Computed values

We ran B3LYP-D4/C-PCM with 12 explicit outer waters on aqueous [Fe(C2H3O2)(H2O)5]²⁺ (octahedral, sextet, ligand bound by 1 carboxyl O; ligand, in any protonation state: acetate) and found that its Fe–O(ligand carboxyl) bond distance (mean) is 1.963 Å, its ⟨r(Fe–OH2)⟩ is 2.061 Å, its number of solute–H···OH₂ hydrogen bonds to the outer waters is 9 and its number of HOH···solute hydrogen bonds from the outer waters is 3.